| Crystal | Symmetry | Functional | Result |
|---|---|---|---|
| LiMg2Pt | Fm-3m | isotropic Eliashberg theory in PBEsol | isotropic Eliashberg Tc 0.0 K |
| KBiF4 | Pmmn | r2SCAN | net magnetization 0.00 μB/atom |
| trigonal SnB2O3F2 | P31m | PBE | net magnetization 0.00 μB/atom |
| tetragonal lithium manganese copper arsenide (LiMn2CuAs2) | P42/nmc | r2SCAN | maximum local moment m_max 3.96 Bohr magnetons; net magnetization 0.00 T; lowest energy among non-FM spin configurations, referenced to FM -409 meV per magnetic atom |
| orthorhombic GaNH3F3 | Aem2 | HSE06 | calculated lowest direct bandgap 7.77 eV |
| tetragonal rubidium lithium bromide (RbLi3Br4) | I-42m | r2SCAN | formation energy per atom -1.76 eV atom⁻¹ |
| KCdI3 | Cmcm | vdW-DF3-opt2 | formation energy per atom -0.93 eV atom⁻¹ |
| La5AcIn2 | P4/mmm | PBEsol | density 7.58 g/cm^3; DOS(EF) 1.50 per eV per atom |